crystal	system	functional	remark	shortest Cl(adsorbate)-In(surface) bond length [Å]	shortest Hf(adsorbate)-F(surface) bond length [Å]	largest Δd(Hf-Cl) on adsorption [Å]
HfCl4 adsorbed on fluorinated bixbyite In2O3(111), with 10.1 F per nm²	coverage 0.56 per nm², intact	r²SCAN+rVV10	one of several forms of this termination; a bond of the surface opens	2.53	2.04	0.391